Simulation summary

r2SCAN on HSE06 geometries predicts that the complex formed by a B substitutional on Si and a B substitutional on C in 3C-SiC (3C polytype, charge +1, spin 1/2, about Cs symmetry, nucleus: C with 4 Si at 1.87 to 1.89 Å, 3.1 Å from the atom with the most spin, mean of 2 alike) (remark: probably depends on the cell's size; in a test radical the isotropic part was over 25% off the all-electron value) has a ¹³C isotropic hyperfine parameter a_iso of 3.35 MHz and a dipolar part of the ¹³C hyperfine interaction, (A∥ − A_iso)/2 of 2.49 MHz. HSE predicts that the complex formed by a substitutional Mg atom and a substitutional Be atom in diamond (C) (charge -1, spin 1/2, about Cs symmetry, nucleus: C with 4 C at 1.49 to 1.55 Å, 1.49 Å from the atom with the most spin) has a ¹³C isotropic hyperfine parameter a_iso of -17.6 MHz, a dipolar part of the ¹³C hyperfine interaction, (A∥ − A_iso)/2 of 0.98 MHz, a N↑ − N↓ in the atom's Voronoi cell of -0.004 electrons, a spin-up minus spin-down s occupation in the atom's PAW sphere of -0.003 electrons and a net p-electron spin within the atom's projector augmented-wave sphere of -0.009 electrons.